{"formula": "SiH₂OH(ads) → SiH₂(ads) + OH(ads) on Ru(101̄5)", "xc": "RPBE//rev-vdW-DF2", "remark": "a bond is so stretched that an adsorbate may be little more than its pieces; the barrier may be far too high, as the path may not begin at the reactant's lowest pose", "forward activation barrier from the adsorbed reactant [eV]": 1.05}
{"formula": "decomposition of adsorbed CHNC to adsorbed HCN and adsorbed atomic carbon on the Mo(111) surface", "xc": "optB88-vdW//rev-vdW-DF2", "remark": "the same calculation in rev-vdW-DF2 missed its lab check", "forward activation barrier from the adsorbed reactant [eV]": 0.99}
{"formula": "the reaction BH3* → BH2* + H* on Rh(111) precovered with 1.3 acac per nm²", "case": "1.57 nm² cell, acac: acetylacetonate", "xc": "r2SCAN+rVV10//rev-vdW-DF2", "remark": "the same calculation in rev-vdW-DF2 missed its lab check on clean surfaces' barriers; the slab's lower magnetic state isn't used", "forward activation barrier from the adsorbed reactant [eV]": 0.11}